Computed values

rutile GeO₂, complex of a vacant Ge site and a F dopant on an O site, charge -2, spin 1/2, about Cs symmetry, nucleus: Ge with 6 O at 1.74 to 1.97 Å, 1.91 Å from the atom with the most spin by DD-PBE0 on HSE06 geometries => quadrupole coupling eQVzz/h of ⁷³Ge 35.7 MHz, net spin on the atom (in its Voronoi cell) -0.008 electrons